{"formula": "Ca₂Zn₃Al", "sg": "P6₃/mmc", "xc": "r²SCAN", "compression modulus [GPa]": 56}
{"formula": "CsMgAs", "sg": "P4/nmm", "xc": "r2SCAN+rVV10 shifted to the HSE06 gap", "refractive index for 589 nm light polarised normal to the c axis": 2.93, "refractive index along the c axis at 589 nm": 2.80}
{"formula": "Ca₂PbCdCl₈", "sg": "P2/m", "xc": "HSE", "calculated band gap [eV]": 5.0}
{"formula": "La₅Y₂In", "sg": "Fmm2", "xc": "r²SCAN", "shortest La–La distance [Å]": 3.22, "closest Y–In contact distance [Å]": 3.27, "closest La–In contact distance [Å]": 3.57}